We ran binary-encounter-Bethe (BEB) theory on G0W0 levels//ωB97X-D3(BJ) on gaseous Zn(O2CH)2 (name: bis(formato)zinc) (remark: not checked against measurements) and found that its total electron-impact ionization cross section at 12 eV is 0.0346 Å², its total electron-impact ionization cross section at 15 eV is 0.865 Å², its total electron-impact ionization cross section at 20 eV is 2.80 Å², its total electron-impact ionization cross section at 30 eV is 6.36 Å², its total electron-impact ionization cross section at 50 eV is 10.1 Å² and its total electron-impact ionization cross section at 70 eV is 11.6 Å². When gaseous Hhfac (name: hexafluoroacetylacetone (enol)) is calculated with binary-encounter-Bethe (BEB) theory on G0W0 levels//ωB97X-D3(BJ) (remark: not checked against measurements), the total electron-impact ionization cross section at 12 eV is 0.134 Å², the total electron-impact ionization cross section at 15 eV is 0.602 Å², the total electron-impact ionization cross section at 20 eV is 2.76 Å², the total electron-impact ionization cross section at 30 eV is 8.14 Å², the total electron-impact ionization cross section at 50 eV is 14.3 Å² and the total electron-impact ionization cross section at 70 eV is 16.8 Å². We ran binary-encounter-Bethe (BEB) theory on G0W0 levels//ωB97X-D3(BJ) on gaseous IrO2Cl2 (name: dichlorodioxoiridium) (remark: not checked against measurements) and found that its total electron-impact ionization cross section at 12 eV is 0.203 Å², its total electron-impact ionization cross section at 15 eV is 1.48 Å², its total electron-impact ionization cross section at 20 eV is 4.62 Å², its total electron-impact ionization cross section at 30 eV is 9.18 Å², its total electron-impact ionization cross section at 50 eV is 13.3 Å² and its total electron-impact ionization cross section at 70 eV is 14.3 Å². When gaseous CoHF (name: fluorohydridocobalt) is calculated with binary-encounter-Bethe (BEB) theory on G0W0 levels//ωB97X-D3(BJ) (remark: not checked against measurements), the total electron-impact ionization cross section at 12 eV is 0.0418 Å², the total electron-impact ionization cross section at 15 eV is 0.515 Å², the total electron-impact ionization cross section at 20 eV is 1.59 Å², the total electron-impact ionization cross section at 30 eV is 3.08 Å², the total electron-impact ionization cross section at 50 eV is 4.48 Å² and the total electron-impact ionization cross section at 70 eV is 4.99 Å².